Simulation summary

With r2SCAN+rVV10, we obtain for the SrMoO3(001)/BaTiO3(001)/SrRuO3(001) stack, listed top to bottom, with both electrodes SrO-terminated and tetragonal P4mm BaTiO3, short-circuited (17 cation planes thick, ending in TiO2, cubic perovskite SrRuO3 and cubic perovskite SrMoO3 strained to fit the film, abrupt single-domain model, polarized away from the top interface, reached by spontaneous reversal from the opposite polarity, at the interface that the polarization points away from) (remark: not checked against measurements) an areal density of contacts from the film's Ti to the electrode's O of 6.4 per nm², a shortest length of contacts from the film's Ti to the electrode's O of 2.04 Å, a mean length of contacts from the film's Ti to the electrode's O of 2.04 Å, an areal density of contacts from the film's O to the electrode's Sr of 25.4 per nm², a shortest length of contacts from the film's O to the electrode's Sr of 2.64 Å and a mean length of contacts from the film's O to the electrode's Sr of 2.64 Å.